First-principles data

At the TASK level, neutral Ag on the Cu site in AgCu<sub>4</sub>In in F-43m, No. 216 (calculated in a cell of 24 atoms) shows a density of states within about 0.4 eV of the Fermi level of 0.307 states/eV per atom.
According to BLYP, a neutral Al-on-Ti antisite in TiRuNiAl in F-43m (32-atom cell) has a density of states within about 0.4 eV of the Fermi level of 0.649 states/eV per atom.
According to HSE03, Ni substituting for Al (11-fold site) in ZrPdAl5 in P4/mmm (1 in 20) has a density of states within about 0.4 eV of the Fermi level of 0.271 states/eV per atom.
According to MS-B86bl, neutral Fe on the Ti site (site 3 of 3) in Ti<sub>5</sub>Fe<sub>4</sub>Ga in P4/mmm, No. 123 (calculated in a cell of 40 atoms) has a density of states within about 0.4 eV of the Fermi level of 0.478 states/eV per atom, a spin polarisation near the Fermi level of 6.40 %, a net spin moment of the cell of 3.299 μB and a largest spin moment on one atom of 2.588 μB.
According to DFT-LDA, Hf2Ta2Te3SSe4 in Cm has a density of states within about 0.4 eV of the Fermi level of 0.440 states/eV per atom.
At the r2SCAN+D3(BJ)-ATM level, a neutral Pd-on-Ag antisite (next to 8 Ba) in Ba6PdAg5 in C2/m (36-atom cell) shows a density of states within about 0.4 eV of the Fermi level of 0.720 states/eV per atom.
At the HSEsol level, Y3C in Immm shows a density of states within about 0.4 eV of the Fermi level of 0.815 states/eV per atom.
According to DFT (PBEsol), neutral Ti on the Mg site in MgTi<sub>5</sub> in P-6m2, No. 187 (calculated in a cell of 24 atoms) has a density of states within about 0.4 eV of the Fermi level of 1.199 states/eV per atom.
According to HSE06 hybrid DFT, a neutral Ni interstitial in Ni2AgTe3 in P-3m1 (36-atom cell) has a density of states within about 0.4 eV of the Fermi level of 0.245 states/eV per atom.
According to r2SCAN meta-GGA, Y incorporated on the Sr sublattice in Sr<sub>3</sub>Pt in P312, No. 149 (on 1 of 18 sublattice sites) has a density of states within about 0.4 eV of the Fermi level of 0.654 states/eV per atom.
At the DFT-LDA level, O incorporated on the N sublattice in Zr<sub>4</sub>BN<sub>2</sub> in Cmcm, No. 63 (on 1 of 12 sublattice sites) shows a density of states within about 0.4 eV of the Fermi level of 0.445 states/eV per atom.
According to MGGAC, Li incorporated on the Ni sublattice (next to 3 Fe, 6 Ni and 3 Pd) in Fe<sub>2</sub>CoPd<sub>3</sub>Ni<sub>2</sub> in R3m, No. 160 (25% Li doping) has a density of states within about 0.4 eV of the Fermi level of 0.820 states/eV per atom, a spin polarisation near the Fermi level of -62.29 %, a net spin moment of the cell of 19.45 μB and a largest spin moment on one atom of 3.132 μB.